{"formula": "rhombohedral Se1 Sn2 Te1", "sg": "R-3m", "xc": "PET-OMat-S (machine-learned potential)", "shear modulus (Hill average) [GPa]": 18.40, "Young's modulus (Hill average) [GPa]": 48.31, "elastic constant C11 [GPa]": 69.09, "elastic constant C12 [GPa]": 22.95, "elastic constant C13 [GPa]": 38.14, "elastic constant C33 [GPa]": 51.01}
{"formula": "cubic Cs2 H6 Pt1", "sg": "Fm-3m", "xc": "vdW-DF", "shear modulus (Hill average) [GPa]": 5.54, "Young's modulus (Hill average) [GPa]": 14.69, "elastic constant C11 [GPa]": 21.55, "elastic constant C12 [GPa]": 10.25, "elastic constant C44 [GPa]": 5.47}
{"formula": "trigonal C5 Si4 Sn1", "sg": "P3m1", "xc": "PET-OMAD-S (machine-learned potential)", "shear modulus (Hill average) [GPa]": 142.6, "Young's modulus (Hill average) [GPa]": 342.9, "elastic constant C11 [GPa]": 399.1, "elastic constant C12 [GPa]": 101.3, "elastic constant C13 [GPa]": 64.93, "elastic constant C33 [GPa]": 469.5}
{"formula": "orthorhombic Mn1 Ru3", "sg": "Pmmm", "xc": "MACE-MPA-0 (machine-learned potential)", "shear modulus (Hill average) [GPa]": 152.0, "Young's modulus (Hill average) [GPa]": 378.8, "Poisson's ratio (Hill average)": 0.246, "longitudinal speed of sound in a polycrystal [km/s]": 6.425, "transverse speed of sound in a polycrystal [km/s]": 3.728, "elastic Debye temperature [K]": 516.1}
{"formula": "CoNi2Pd", "sg": "Cmmm", "xc": "MACE-MPA-0 (machine-learned potential)", "shear modulus (Hill average) [GPa]": 91.17, "Young's modulus (Hill average) [GPa]": 236.5, "Poisson's ratio (Hill average)": 0.297, "longitudinal speed of sound in a polycrystal [km/s]": 5.736, "transverse speed of sound in a polycrystal [km/s]": 3.083, "elastic Debye temperature [K]": 444.7}
{"formula": "tetragonal copper aluminum telluride (CuAlTe2)", "sg": "I-42d", "xc": "PET-OMAD-S (machine-learned potential)", "shear modulus (Hill average) [GPa]": 21.28, "Young's modulus (Hill average) [GPa]": 56.70, "elastic constant C11 [GPa]": 73.33, "elastic constant C12 [GPa]": 47.12, "elastic constant C13 [GPa]": 47.93, "elastic constant C33 [GPa]": 73.74}
{"formula": "3R-MoSSe", "sg": "R3m", "xc": "optB88-vdW", "shear modulus (Hill average) [GPa]": 33.56, "Young's modulus (Hill average) [GPa]": 82.99, "elastic constant C11 [GPa]": 188.4, "elastic constant C12 [GPa]": 49.88, "elastic constant C13 [GPa]": 14.87}
{"formula": "monoclinic titanium orthosilicate (TiSiO4)", "sg": "C2", "xc": "rigid-ion Morse (force field)", "shear modulus (Hill average) [GPa]": 23.38, "Young's modulus (Hill average) [GPa]": 51.80}